Q: What does r2SCAN, averaged at 300 K give for SbOI (space group Cmce)?
A: The avg. m$_{h}$* is 0.85 mₑ.